Nb4N3 (I4/mmm), Pt interstitial defect | DFT (r2SCAN) | partial charge on platinum from Bader analysis -1.32 e | local magnetic moment on Pt 0 μB | V_rel 17.5 Å3 | minimum Pt-Nb distance 2.40 Å | minimum Pt-N distance 3.09 Å
platinum interstitial in amorphous TiSi, inserted into the largest voids, then relaxed, average over sites | DFT (r2SCAN) (remark: a learned potential made the glass) | Bader charge of Pt at the saddle point of the lowest-barrier hop -1.94 e | volume assigned to platinum by Bader partitioning at the transition state of the lowest-activation-energy hop 23.0 Å3 | magnetic moment of Pt at the easiest hop's saddle 0 μB | distance from Pt to its nearest atom at the easiest hop's saddle 2.36 Å
bare Pt(111), surface Pt atom (bonded to H and 9 Pt; level with the adsorbate-free surface's top heavy atom; one of 3 alike) beside the adsorbed product of the step Pt(MeCp)Me3 → C9H15Pt* + H* (Pt(MeCp)Me3 dissociates at a C-H bond of the ring's methyl), coverage 0.94 per nm² | r2SCAN on r2SCAN+rVV10 geometries (remark: the program warned about the relaxation's electronic state; the product may have lower forms) | ground-state Bader charge of Pt -0.04 e | q_Bader(Pt) with the core hole (hole charge included) 0.02 e
platinum interstitial in amorphous Al2O3, for q = -1, averaged over cells with only the lowest-energy site of each counted | DFT (r2SCAN) (remark: a learned potential made the glass) | Bader partial charge of platinum -0.91 e | total spin moment M_tot 1 μB
NbN (P-6m2), Pt on Nb's site | DFT (r2SCAN) | partial charge on platinum from Bader analysis -0.15 e | local magnetic moment on Pt 0 μB | V_rel 1.8 Å3 | minimum Pt-N distance 2.24 Å | minimum Pt-Nb distance 2.63 Å
Ti2CN (I4_1/amd), interstitial Pt (Pt(i)) diffusion, ordered alloy | DFT (r2SCAN) | Bader atomic charge of platinum in the transition-state configuration -0.21 e | local magnetic moment on Pt in the transition state 0 μB | relaxation volume ΔV_rel at the transition state 27.0 Å3 | d_min(Pt-N) at the TS 1.92 Å | d_min(Pt-C) at the TS 1.93 Å | d_min(Pt-Ti) at the TS 2.12 Å
one Pt adatom on 2% biaxially tensile-strained free-standing monolayer 1H-MoS2 with two S vacancies, one on each face, as near as they can be, adatom at its binding site | r2SCAN+rVV10 | Bader partial charge of platinum -0.42 e | Hirshfeld moment on Pt 0.00 μB | total spin moment M_tot 0.0 μB | shortest Pt-Mo distance 2.61 Å